Calculations on MgCd2ZnO4 (Pm, No. 6) with PBEsol yield a formation enthalpy of -1.55 eV atom⁻¹.

Calculations on orthorhombic tridymite (SiO2) (C2221) with PBEsol yield a formation enthalpy of -2.90 eV atom⁻¹. When SiO2 (phase not stated) is measured, the formation enthalpy is -909 kJ/mol (from combustion enthalpy of the element).

With rev-vdW-DF2, we obtain for TiMoSe2Te2 (P-6m2, No. 187) a formation enthalpy of -0.57 eV atom⁻¹.

Calculations on Hf2GeSiO8 (I-4, No. 82) with PBE (remark: doubtful: it includes the strain energy of another functional's geometry) yield a formation enthalpy of -2.76 eV atom⁻¹.

Calculations on K3MnF7 (P4/mbm, No. 127) with PBE+U yield a formation enthalpy of -2.91 eV atom⁻¹.

With PBE+U, we obtain for Ni6CuO8 (Fm-3m) a formation enthalpy of -1.13 eV atom⁻¹.

Calculations on aluminium antimonide (P4/mmm, No. 123) with PBEsol yield a formation enthalpy of 0.18 eV atom⁻¹. Experiment gives AlSb (F-43m) a formation enthalpy of -50.4 kJ/mol, or -0.261 eV/atom (298 K).

Calculations on Sn2GeSiO8 (Cmm2, No. 35) with LDA yield a formation enthalpy of -2.27 eV atom⁻¹.

With PBEsol, we obtain for BaSnS3 (P6_3/mmc, No. 194) a formation enthalpy of -1.10 eV atom⁻¹.

With r²SCAN+rVV10, we obtain for SnMoSSe3 (P3m1) (remark: doubtful: it includes the strain energy of another functional's geometry) a formation enthalpy of -0.36 eV atom⁻¹.

With rSCAN, we obtain for Pt2Pd2GeSi3 (Pm, No. 6) (remark: doubtful: it includes the strain energy of another functional's geometry) a formation enthalpy of -0.55 eV atom⁻¹.

Calculations on HfNb3Mo2C3 (P3m1, No. 156) with PET-OMat-S (machine-learned potential) yield a formation enthalpy of -0.42 eV atom⁻¹.

With MS2, we obtain for ScY2AlO6 (R3, No. 146) (remark: doubtful: it includes the strain energy of another functional's geometry) a formation enthalpy of -3.51 eV atom⁻¹.

Calculations on ScBiO3 (R32) with PBE (remark: doubtful: it includes the strain energy of another functional's geometry) yield a formation enthalpy of -2.28 eV atom⁻¹.

With SCAN, we obtain for Ta3TiVC5 (I4mm, No. 107) (remark: doubtful: it includes the strain energy of another functional's geometry) a formation enthalpy of -0.69 eV atom⁻¹.

Calculations on manganese silicide (P6_3/mmc, No. 194) (initially NiAs-type) with LDA yield a formation enthalpy of -0.43 eV atom⁻¹. In the lab, MnSi (P213) shows a formation enthalpy of -58.62 kJ/mol.